Compound & Symmetry & System & Theory & Remark & Result \\
\hline
rhombohedral LaAlO3 & R-3c & Y on La's site & r2SCAN meta-GGA & - & shortest Y–O bond length, q = 0 2.38 angstrom; Y off-site displacement, q = 0 0.05 angstrom \\
clean W(110) & - & band of the Mo-Cl stretch of Cl bonded to Mo (one mode per cell) at the reacting site before the step MoO2Cl* → MoO2* + Cl* (earlier: MoO2Cl2 dissociates at its bond to Cl), cell area 1.1 nm² & rev-vdW-DF2 & such values missed their lab check in r2SCAN+rVV10; other bonds also changed, which the equation doesn't show & harmonic vibrational wavenumber ν̃ 368 cm⁻¹ \\
clean Pt(111) & - & ordered monolayer of the phosphonic acid C18H39O3P (R-PO(OH)2 → RPO3H* + ½ H2, R = octadecyl), molecular coverage 3.75 nm⁻², 1 per periodic cell & optB88-vdW on rev-vdW-DF2 geometries & not checked against measurements; noisy by about 0.05 eV & work function Φ of the uncoated substrate 6.00 eV \\
Ir(acac)3 adsorbed on Ir(211) precovered with 5.5 NH per nm² & - & 1.82 nm² cell, acac: acetylacetonate & RPBE//rev-vdW-DF2 & the same calculation in rev-vdW-DF2 missed its lab check on clean surfaces; the layer rearranges into a higher form than its reference, and a lower one may exist; the search may have missed a lower arrangement of the layer & adsorption energy E$_{ads}$ (negative = bound) 2.13 eV; shift in adsorption energy vs. the clean surface (positive if weaker) 2.47 eV \\
Al/Ru-terminated RuAl(110) with an adlayer of F atoms & - & surface cell area 1.01 nm² & RPBE//rev-vdW-DF2 & not checked against measurements & average formation energy per adsorbate at a coverage of 1.0 nm⁻², relative to gas-phase F$_2$ -3.20 eV; average formation energy per adsorbate at a coverage of 3.9 nm⁻², relative to gas-phase F$_2$ -3.24 eV; average formation energy per adsorbate at a coverage of 5.9 nm⁻², relative to gas-phase F$_2$ -3.26 eV; average formation energy per adsorbate at a coverage of 7.9 nm⁻², relative to gas-phase F$_2$ -3.22 eV; average formation energy per adsorbate at a coverage of 9.9 nm⁻², relative to gas-phase F$_2$ -3.18 eV \\
bare (111) surface of cubic bixbyite In$_2$O$_3$ & - & Hf atom (bonded to 4 N, and to O of the surface) of intact adsorbed Hf(NMe2)4, adsorbate coverage of 0.56 per nm² & r2SCAN ΔSCF on r2SCAN+rVV10 geometries & not checked against measurements; less sure for a transition metal in a compound & Hf 4f7/2 BE shift vs. Hf coordinated by 4 N in a free TDMAH molecule 0.76 eV; initial-state effect on the Hf 4f7/2 BE shift, referenced to Hf with 4 N neighbours in gas-phase tetrakis(dimethylamido)hafnium 1.75 eV; final-state relaxation contribution to the Hf 4f7/2 XPS shift relative to Hf bonded to 4 N in the gas-phase Hf(NMe2)4 molecule -0.99 eV \\
a-SiO$_2$ with 2.1 OSiMe3 nm⁻² and 2.1 OH nm⁻² & - & one impact of a neutral 50 eV Ar atom, target at 0 K, bombarded at normal incidence, line of incidence 1.65 Å from H (1.5 Å above the surface) and 0.92 Å from O (1.2 Å deep), depth zero at the highest host atom, negative on the vacuum side & r2SCAN molecular dynamics & the total energy wasn't well conserved; one trajectory, not a mean; a learned potential made the glass & change in potential energy ΔU at t = 26.2 fs 7.26 eV; change in potential energy ΔU at t = 29.8 fs 11.69 eV; change in potential energy ΔU at t = 73.1 fs 19.73 eV; change in potential energy ΔU at t = 162.6 fs 22.48 eV; change in potential energy ΔU at t = 278.9 fs 19.30 eV; change in potential energy ΔU at t = 393.7 fs 16.78 eV \\
β-Si$_3$N$_4$(0001) (Cl: 6.0 nm⁻², NH: 6.0 nm⁻²) & - & etch step (*N)2(*NH)SiCl + HF(g) + H2O(g) → (*N)2SiClF + *NH2 + H2O(g) (HF breaking the Si-N back bond (to *NH), with H2O as the proton's relay), 1.50 nm² surface cell & HSE06-D3(BJ)//r2SCAN+rVV10 & one edge is a state of the slab's back; the path runs on past a lower adduct & calculated electronic band gap of the thin slab model at the end of the step, including surface states, with any evolved gas removed 4.97 eV; top of the slab's occupied states relative to vacuum at the end of the step, with any evolved gas removed -7.20 eV; lowest unoccupied energy level of the slab relative to vacuum after the reaction step and removal of any gaseous product -2.23 eV \\
a-InGaZnO (In:Ga:Zn = 1:4:1) & - & O atom (bonded to 2 In and 2 Ga; 3.28 Å from the defect) at an O vacancy (charge 0; the missing O was bonded to 3 Ga; nearest metals Ga at 1.5 Å, Ga at 1.7 Å, Ga at 2.5 Å, Ga at 3.3 Å and Ga at 3.5 Å) & LAK on r2SCAN geometries & such values missed their lab check; a learned potential made the glass & ¹⁷O quadrupole coupling constant (C_Q) 3.19 MHz \\
monoclinic HfO2 & P21/c & interstitial Mo & r2SCAN meta-GGA & - & shortest Mo–O bond length, q = -1 2.13 angstrom; shortest Mo–O bond length, q = -2 2.16 angstrom \\
indium gallium oxide (amorphous, 2 In per 1 Ga) & - & O atom (neighbours Ga at 1.86 Å (which has 5 O), Ga at 1.87 Å (6 O), In at 2.15 Å (6 O)), pristine structure from quench run 4, 1 eV line broadening, absolute energy scale set by the measured peak of ZnO & LAK with a full core hole on r2SCAN geometries & not checked against measurements; a learned potential made the glass & O K-edge XANES peak height (absolute cross section, peak 1 of 2) 0.96 Mb; O K-edge XAS intensity at the top of peak 2 of 2 (as a cross section) 0.85 Mb \\
(0001)-oriented α-Al$_2$O$_3$ with a hydroxylated surface, 15.3 bridge-bonded OH per nm² & - & reaction O-H* + (O)2MoCl3* → (O)3MoCl2* + HCl (later ligand exchange; following O-H* + MoCl5 → O-MoCl4* + HCl and then O-H* + O-MoCl4* → (O)2MoCl3* + HCl; the grafted Mo is bonded to two O and one OH of the surface), 1.37 nm² surface cell & transition-state theory on HSE06-D3(BJ)//r2SCAN+rVV10 & r2SCAN+rVV10 missed its lab check on barriers; a higher saddle may lie on the way; the products lie above the transition state & log10 k (k in s⁻¹) at 100 °C 5.4; log10 k (k in s⁻¹) at 200 °C 6.9; log10 k (k in s⁻¹) at 300 °C 7.8; log10 k (k in s⁻¹) at 400 °C 8.5 \\
bare Ru(0001) & - & band of the symmetric C-H stretch of CH3 bonded to three Ru (2 modes per cell) at the reacting site before the step AlMe2* → AlMe* + Me* (earlier: AlMe3 monomer dissociates at its bond to Me), 1.0 nm² cell & rev-vdW-DF2 & such values missed their lab check in r2SCAN+rVV10; one Me had left the Al atom beforehand, which the equation doesn't show; other bonds also changed, which the equation doesn't show & intensity-weighted average harmonic wavenumber 2685 cm⁻¹ \\
H-terminated Si(111) (one H per top Si atom) with 2.6 HCl per nm² adsorbed & - & reaction HCl(g) → HCl(surface, split or whole), 1.15 nm² surface cell & rev-vdW-DF2//r2SCAN+rVV10 & r2SCAN+rVV10 missed its lab check on metals; a rebuilt layer, which a real surface needn't reach & mean differential reaction energy over the range from zero to this coverage -0.61 eV \\
O-site vacancy in amorphous quaternary In–Sn–Zn–O, In:Sn:Zn = 4:1:1 & - & - & r2SCAN meta-GGA & a learned potential made the glass; not checked against measurements; the RPA puts such levels lower in energy; some of its traps are shallow in r2SCAN, and may ionise in a larger cell; leaves out sites that trap nothing; at some sites another trap is over 1 eV lower & standard deviation of the ε(+2/0) transition level across defect sites 0.43 eV; standard deviation over sites of the transition level ε(+2/0), including any exothermic hop at each charge 0.39 eV; inter-site standard deviation of the ε(+2/0) transition level, same-site charge states 0.29 eV \\
Ti2AlC & P63/mmc & interstitial P, under 1 bar of P2, if no compound forms & r2SCAN meta-GGA & not checked against measurements; beyond the dilute limit, so only a formal value & log10 of the equilibrium concentration of dissolved P in atoms per host atom at 100 °C 14.0; log10 of the equilibrium concentration of dissolved P in atoms per host atom at 400 °C 5.6; log10 of the equilibrium concentration of dissolved P in atoms per host atom at 800 °C 1.8 \\